Crystal; Symmetry; System; Functional; Defect formation energy E^f for a mid-gap Fermi level [eV]
MgSnN2; Pna21; Co on Sn's site, in equilibrium with the phases into which the crystal would decompose; r2SCAN with HSE06 band edges; 2.38